Computed values

vapor-phase elimination of atomic I from MoCl₂I to give MoCl₂ | CCSD(T)//ωB97X-D3(BJ) (remark: not checked against measurements) | bond dissociation energy (BDE) at 0 K: 2.61 eV
Si2Cl6 adsorbed on W(110), with half a layer of O in threefold hollows (2×1), coverage 0.88 per nm², intact | vdW-DF2 (remark: not checked against measurements; at best metastable, as a reacted form is lower in r2SCAN+rVV10) | adsorption energy (negative if bound): -0.58 eV